Task: estimate the ωB97X-D3(BJ) result for the gas-phase protolysis MoO2Cl2 + HN(CH3)2 → MoO2(N(CH3)2)Cl + HCl.
Answer: interatomic distance R(Mo-N) of the newly created bond in the first product 1.89 Å, first-product Mayer bond order for the newly created Mo–N bond 1.05, charge on Mo in the first product from Hirshfeld population analysis 0.88 e, new H–Cl bond length in the second product 1.28 Å and Mayer bond order of the new H-Cl bond in the second product 0.99

Task: estimate the r2SCAN+rVV10 result for the reaction Hf(NMe2)4 → Hf(NMe2)3* + NMe2* (Hf(NMe2)4 = tetrakis(dimethylamido)hafnium) at a full inhibitor layer of hexafluoroacetylacetone (enol) (bound by Hhfac → C5HO2F6* + ½ H2; 2.7 per nm²) on clean Cu(111) surface (A = 1.48 nm² per cell) (remark: not checked against measurements; the inhibitors move aside, over an unknown barrier).
Answer: ΔE, separated reactants → adsorbed products 0.86 eV

Task: estimate the r2SCAN-D4//ωB97X-D3(BJ) result for the gas-phase dissociative electron attachment e⁻ + HfCl3(NHtBu) → HfCl2(NHtBu)⁻ + Cl (remark: not checked against measurements).
Answer: minimum energy thermochemically required for the reaction at 0 K 4.60 eV

Q: What does RPBE ΔSCF on r2SCAN+rVV10 geometries give for a surface Si atom (bonded to 4 Ni and Si, and to C of the adsorbate; level with the adsorbate-free surface's top heavy atom) beside reacted MgCp2 (split into C5H5Mg (on Ni) and C5H5 (on Ni and Si)) on bare NiSi(010), in the setting Pnma, whose b is the shortest axis (coverage 0.89 per nm²) (remark: its lab check passed, but had no case like this; the thin slab distorts; the surface is metastable, as it has a lower form; other products may be lower)?
A: The binding energy of the Si 2p3/2 photoemission line (zero at the Fermi level, calibrated using one measured line) is 99.64 eV and the binding energy offset of the silicon 2p3/2 photoemission peak from the substrate's own peak is -0.04 eV.

Q: What does DD-r2SCAN give for a platinum substitutional on silicon in low quartz (SiO$_2$) (total magnetic moment 2 μB for q = 0 and 1 μB for q = -1)?
A: The (-1/0) charge transition level above the VBM is 4.72 eV and the (-1/0) charge transition level below the CBM is 5.86 eV.

Q: What does HSE06-D3(BJ)//r2SCAN+rVV10 give for the reaction [C6H5S]* + HfCl4 → Cl* + [C6H5S]HfCl3 at a full inhibitor layer of benzenethiol (bound by PhSH + OH* → C6H5S* + H2O; 4.2 per nm²), less one molecule per cell, on amorphous HfO2 with 6.7 OH per nm² (1.19 nm² cell) (remark: not checked against measurements; from a constrained structure, not a true saddle; one patch of a glass that a learned potential made; the products lie above the transition state)?
A: The transition-state energy relative to the separated reactants is -0.83 eV.

Task: estimate the rev-vdW-DF2//r2SCAN+rVV10 result for TiCl$_4$/wz-ZnO(10$\bar{1}$0), hydroxylated (terminal OH: 3.0 nm⁻², bridging OH: 3.0 nm⁻², H$_2$O: 3.0 nm⁻²) (molecularly adsorbed at 0.75 per nm²) (remark: not checked against measurements; partly dissociated, with a bond stretched by over 18%; a bond of the surface opens).
Answer: E$_{ads}$ (negative for stable adsorption) -1.55 eV

Q: What does r2SCAN on r2SCAN+rVV10 geometries give for an As atom (bonded to 3 Cl) of gaseous arsenic trichloride (AsCl3) (isolated molecule)?
A: The ground-state partial charge on As from Bader analysis is 1.31 e and the Bader charge on core-ionised As, counting the hole's positive charge is 1.21 e.